First-principles data

formula	symmetry	method	result
LiCd2InS4	I-42m, #121	HISS	bulk modulus 51 GPa
Au2ZnGeS4	I-4, #82	DFT-r2SCAN	electron effective mass 0.07 electron masses